r2SCAN meta-GGA predicts that tetragonal Zr8CuRuRh2 (I4/mmm) (remark: without LO-TO splitting) has a maximum zone-center phonon frequency (no LO-TO splitting) of 232 cm⁻¹.
PET-OMAD-S+D3(BJ) (machine-learned potential) gives trigonal WMo3SSe7 (P3m1) a volume per atom of 18 Å³/atom.
DFT (PBEsol) gives rhombohedral Sb (R-3m) (+1% biaxial strain in the (11-20) plane) an energy relative to the unstrained structure of 1.432 meV/atom and a half-trace of the in-plane stress tensor (compression negative) of 0.815 GPa.
r2SCAN+SOC gives V3W5 (P4/mmm) (on the lattice of Ta3W5) a density of states within about 0.2 eV of the Fermi energy of 0.630 states/eV per atom.
DFT (PBEsol) predicts that tetragonal WSn2 (I4/mcm) has a softest optical mode frequency at q = 0 (negative if unstable) of 101.3 cm⁻¹, a basal-plane resistivity due to electron-phonon scattering at 300 K of 17.82 μΩ-cm, a c-axis resistivity due to electron-phonon scattering at 300 K of 24.06 μΩ-cm, an e-ph coupling constant of 0.187 and a mean free path of electrons at 300 K of 11.30 nm.
r2SCAN meta-GGA predicts that monoclinic Sc2InAlN4 (P2/m) (+1.2% [100] uniaxial strain) has a longest In–neighbour distance in the first coordination sphere of 2.280 angstrom and an average transverse strain of -0.275 %.
DFT (PBEsol) predicts that monoclinic WAlS4 (P2_1/c) has a volume per atom of 18 Å³/atom.
HSE06 hybrid DFT predicts that trigonal NbWS2Te2 (P3m1) (remark: doubtful: it includes the strain energy of another functional's geometry) has a formation energy from the elements of -0.6 eV/atom.
DFT (PBEsol) gives ScPtAs (F-43m) a volume per atom of 19 Å³/atom.
DFT (PBEsol) predicts that monoclinic MgAg2Al2 (C2/m) (pressurized to 3 GPa) has a volume per atom of 17 Å³/atom.
HSE06 hybrid DFT gives orthorhombic InGa2P3 (Cmc2_1) (+1.2% (100) biaxial strain) a calculated lowest direct band-gap energy E_dir of 1.923 eV.
PET-OMAD-S (machine-learned potential) gives rhombohedral In3Ga2N4As (R3m) (+1.5% [0001] uniaxial strain) an energy relative to the unstrained structure of 2.053 meV/atom and a uniaxial stress σ (positive in tension) of 2.752 GPa.
DFT (PBEsol) predicts that tetragonal CuInSiS4 (I-4) has a softest optical mode frequency at q = 0 (negative if unstable) of 83.79 cm⁻¹, an average high-frequency dielectric constant of 7.226 and a long-wavelength index of refraction (isotropic average) of 2.688.
HSE06 hybrid DFT predicts that tetragonal TiPtNi2 (P4/mmm) has a density of states within about 0.2 eV of the Fermi energy of 0.191 states/eV per atom, an average Fermi velocity of 3.744 10⁵ m/s, a Hill shear modulus of 113.8 GPa, a Hill-averaged Young's modulus of 292.9 GPa, a single-crystal elastic constant C11 of 343.0 GPa and a single-crystal elastic constant C12 of 181.9 GPa.
PET-MAD-S 1.6 (machine-learned potential) predicts that trigonal LaCu2P2 (P-3m1) has a formation energy from the elements of -0.8 eV/atom.
Stillinger-Weber (force field) gives rhombohedral Cd3HgZn3Se7 (R3m) a volume per atom of 25 Å³/atom.
HSE06+D3 predicts that monoclinic Sr4SeSBr4 (C2/m) has a volume per atom of 34 Å³/atom.
PET-OMAD-S+D3(BJ) (machine-learned potential) gives tetragonal BeZn2CdS4 (P-42m) a Hill shear modulus of 31.99 GPa, a Hill-averaged Young's modulus of 84.77 GPa, a single-crystal elastic constant C11 of 110.2 GPa, a single-crystal elastic constant C12 of 68.30 GPa, a single-crystal elastic constant C13 of 66.41 GPa and a single-crystal elastic constant C33 of 104.1 GPa.
DFT (PBEsol) predicts that tetragonal Hg4S2SeTe (I-42m) has a softest optical mode frequency at q = 0 (negative if unstable) of 19.86 cm⁻¹.
DFT (PBEsol) predicts that tetragonal LaV2Si2C (P4/mmm) has a room-temperature resistivity of 32 μΩ-cm.
HSE06 hybrid DFT gives tetragonal RuCoNiAl3 (P4mm) (+2% (001) biaxial strain) a volume per atom of 12 Å³/atom.
r2SCAN meta-GGA gives rhombohedral LaAuPd2 (R3m) a volume per atom of 22 Å³/atom.
DFT (PBEsol) predicts that rhombohedral Sr2BiSbO6 (R-3) (remark: without LO-TO splitting) has a maximum zone-center phonon frequency (no LO-TO splitting) of 655 cm⁻¹.
r2SCAN meta-GGA gives Ca2Zn3O5 (R3m) a formation energy from the elements of -2.1 eV/atom.